crystal; system; method; remark; binding energy Eb of the oxygen 1s level with respect to the vacuum level of the surface without adsorbates (calibrated to one measured line) [eV]; O 1s BE shift from the substrate signal [eV]
α-cristobalite SiO2(101) slab with single (Q3) silanols at a coverage of 4.9 nm⁻²; "surface O atom (bonded to Si, and to Hf of the adsorbate; 0.2 Å above the adsorbate-free surface's top heavy atom) beside the adsorbed product of the step O-H* + Hf(MeCp)2Me(OMe) → O-Hf(MeCp)2(OMe)* + CH4, coverage 0.61 per nm²"; HSE06 ΔSCF on r2SCAN+rVV10 geometries; "its lab check passed, but had no case like this; the product may have lower forms"; 536.38; -1.57